Task: estimate the PET-OMAD-S (machine-learned potential) result for Ti2CdPb [Imma].
Answer: ΔH_f -0.01 eV per atom

Task: estimate the PBE+D3(BJ) result for Zr₄SSe₆Te [#156].
Answer: theoretical bandgap 0.00 eV

Task: estimate the DFT-PBEsol result for ZrMnAu [#12] (under biaxial strain of -1% in the (010) plane).
Answer: volume per atom 17.1 Å³ per atom

Q: What does DFT-PBE give for B5As2Sb3 [R3m]?
A: The volume per atom is 16.7 Å³ per atom.

Q: What does PW91 give for K3SbTe4 [R3c] (-2.4% uniaxial strain along [11-20])?
A: The electron effective mass m* is 0.45 mₑ.

Task: estimate the DFT (LDA) result for CsKCdSe₂ [#115].
Answer: ΔH_f -0.66 eV per atom

Task: estimate the PW91 result for a sheet of GeSe (+0.8% biaxial strain in its plane).
Answer: electron affinity 3.50 eV

Q: What does DFT-PBEsol give for a sheet of Ta₂W₂Se₃STe₄ (remark: doubtful: the gap is so narrow that the bands may be crossed or inverted)?
A: The theoretical lowest direct band-gap energy E_dir is 0.187 eV.